formula & symmetry & system & functional & result \\
\hline
V2ON & P4/mmm & - & DFT (r2SCAN) & mean atomic volume 8.8 Å3/atom \\
rutile RhO$_{2}$ & - & (001) face, 6.2 Å film & DFT (PBEsol) & ionization potential (IP) 5.46 eV \\